First-principles data

HISS predicts that amorphous tin zinc oxide (Sn:Zn = 1:1 in atomic ratio) with interstitial hydrogen (mean over sites) (remark: a learned potential made the glass; not checked against measurements; some of its traps are shallow in r2SCAN, and may ionise in a larger cell) has a total energy of the O–H configuration with two electrons trapped nearby minus that of the hydride, both at charge -1 of -0.62 eV.